First-principles data

MnAl6 [Cmcm], Cd substituting for Al (site 1 of 3), 1 in 36
functional: optB88-vdW
average DOS within approximately ±0.4 eV of the Fermi level: 0.359 states/eV per atom

Ni8 Si2 Zn1 [Immm]
functional: rMS-RPBEl
average DOS within approximately ±0.4 eV of the Fermi level: 0.801 states/eV per atom

Hf6CN [P-31c]
functional: hybrid DFT (HSE06)
elastic stiffness constant C33: 301.0 GPa
elastic stiffness constant C44: 85.86 GPa
isotropic Poisson ratio (VRH): 0.279

Pd4Ni5 [I4/mmm], neutral Ni vacancy (next to 8 Ni and 4 Pd), 27-atom cell, Ni-rich
functional: PET-OMat-S (machine-learned potential)
defect formation enthalpy ΔHf: 1.1 eV

NaBa3Nb2O9 [P-3m1], N substituting for O (next to 2 Nb), 1 in 18
functional: DFT (r2SCAN)
unit-cell edge length a: 5.920 Å
cell parameter along the c axis: 7.284 Å
average distance from the dopant site to its 2 nearest neighbors: 2.211 Å
relative change in volume per atom: 1.068 %

L11 PtCu [R-3m], Au_Pt, 1 in every 16 substituted
functional: DFT (r2SCAN)
unit-cell edge length a: 2.731 Å
cell parameter along the c axis: 12.71 Å
average distance from the dopant site to its 12 nearest neighbors: 2.708 Å
relative change in volume per atom: 0.506 %

Au2 Pd1 Sn2 [C2/c]
functional: DFT (r2SCAN)
unit-cell edge length a: 9.057 Å
lattice parameter b: 6.733 Å
cell parameter along the c axis: 6.991 Å
ρ: 12.28 g/cm3
average nearest-neighbour interatomic distance: 2.801 Å
cell angle beta (conventional cell): 110.6 °

Ge3 La1 Pt1(100) surface [P2/m], 17.0 Å thick film
functional: DFT (r2SCAN)
surface energy σ: 1.1 J/m²

K1 La2 O6 Ta1 [R3], W_Ta, 1 in every 4 substituted
functional: DFT (r2SCAN)
calculated width of the largest electronic gap close to EF: 2.887 eV
calculated occupied-unoccupied gap: 0.636 eV

Ba1 S1 Se2(100) surface [P-421m], 10.6 Å thick film
functional: PBEsol+D3(BJ)
remark: doubtful: it includes the strain energy of another functional's geometry
surface energy σ: 0.6 J/m²

Ge1 Pd1 Zr1 [Pnma]
functional: DFT-PBEsol
calculated bandgap: 0.0 eV

Hf4 Ru5 Sn1(101) surface [P4/mmm], 9.5 Å thick film
functional: r2SCAN+SOC
average DOS within approximately ±0.2 eV of the Fermi level: 0.414 states/eV per atom

Cu1 Mg2 Ni1 [Fm-3m]
functional: HSE12s
average DOS within approximately ±0.2 eV of the Fermi level: 0.317 states/eV per atom
Fermi-surface average of vF: 10.74 10⁵ m/s

Cu1 Pd2 Y3 [P-3m1]
functional: SG4
average DOS within approximately ±0.4 eV of the Fermi level: 0.683 states/eV per atom

As2 Ca1 Hg1 Sr1(100) surface [Cmc21], 8.7 Å thick film
functional: hybrid DFT (HSE06)
ionization potential (IP): 4.2 eV

Cd4MnS4Se [I-4], P substituting for S, 8.33% P
functional: DFT-PBEsol
calculated width of the largest electronic gap close to EF: 0.209 eV
calculated occupied-unoccupied gap: 0.000 eV